Simulation summary

transformation of H₂O₂ plus Si(OH)₂(OSiH₃)₂ into Si(OH)₂(OOH)(OSiH₃) plus SiH₃(OH) under aqueous conditions, in pure water, 1 M undissociated molecules, continuum solvation only
functional: ωB97M-V/SMD//B3LYP-D4
remark: checked against only a few measurements
free energy of reaction ΔG_r (T = 25 °C): 30.9 kJ/mol
change in electronic energy on reaction: 31.0 kJ/mol

the aqueous reaction H2O2 + Ge(OH)(GeH3)(SiH3)2 → H2O + Ge(OH)(SiH3)2(OGeH3), undissociated molecules at 1 mol/L in pure water, no explicit solvent
functional: LC-ωPBE-D3(BJ)/SMD//B3LYP-D4
remark: checked against only a few measurements
free energy of reaction ΔG_r (T = 25 °C): -357.5 kJ/mol

aqueous H₂O₂ + Si(OH)₃(N(SiH₃)₂) reaction that gives Si(OH)₃(OOH) + SiH₃(NHSiH₃), in pure water, 1 M undissociated molecules, continuum solvation only
functional: ωB97M-V/C-PCM//B3LYP-D4
remark: checked against only a few measurements
free energy of reaction ΔG_r (T = 25 °C): -19.2 kJ/mol

reaction of Ta(O)(OH)₂(OTa(O)(OH)₂) with H₃PO₄ in water to give Ta(O)(OH)₂(OP(O)(OH)₂) and Ta(O)(OH)₃, in pure water, 1 M undissociated molecules, continuum solvation only
functional: ωB97M-V/C-PCM//B3LYP-D4
remark: checked against only a few measurements
free energy of reaction ΔG_r (T = 25 °C): 9.5 kJ/mol

transformation of H₂O₂ plus GeH(GeH₃)₃ into H₂O plus GeH(GeH₃)₂(OGeH₃) under aqueous conditions, in pure water, 1 M undissociated molecules, continuum solvation only
functional: r2SCAN-D4/SMD//B3LYP-D4
remark: checked against only a few measurements
free energy of reaction ΔG_r (T = 25 °C): -328.9 kJ/mol

the aqueous reaction HF + H16GeSi9 (SMILES [SiH2]1[SiH]2[SiH2][SiH]3[SiH2][SiH]1[SiH2][SiH]([SiH2]2)[GeH2]3) → H17FGeSi9 (SMILES [F][GeH2][SiH]1[SiH2][SiH]2[SiH2][SiH2][SiH2][SiH]([SiH2]2)[SiH2]1), undissociated molecules at 1 mol/L in pure water, no explicit solvent
functional: ωB97M-V/C-PCM//B3LYP-D4
remark: checked against only a few measurements
free energy of reaction ΔG_r (T = 25 °C): 18.0 kJ/mol

transformation of HF plus GeH(OH)₂(SiH₃) into GeHF(OH)₂ plus SiH₄ under aqueous conditions, in pure water, 1 M undissociated molecules, continuum solvation only
functional: PBE0-D3(BJ)/SMD//B3LYP-D4
remark: checked against only a few measurements; the continuum hydrates HF too weakly
free energy of reaction ΔG_r (T = 25 °C): -55.2 kJ/mol

the aqueous reaction NH2OH + Al(OH)2(NHAl(OH)2(H2O))(H2O) → Al(OH)2(ONH2)(H2O) + Al(OH)2(NH2)(H2O), undissociated molecules at 1 mol/L in pure water, no explicit solvent
functional: PBE0-D3(BJ)/SMD//B3LYP-D4
remark: checked against only a few measurements
free energy of reaction ΔG_r (T = 25 °C): -54.7 kJ/mol